Simulation summary

DFT-r2SCAN run on Ba2CuAu4Ga3 (P-4m2) finished: interband part of Im ε(ω) at a photon energy of 3 eV = 6.4, interband part of Im ε(ω) at a photon energy of 5 eV = 5.8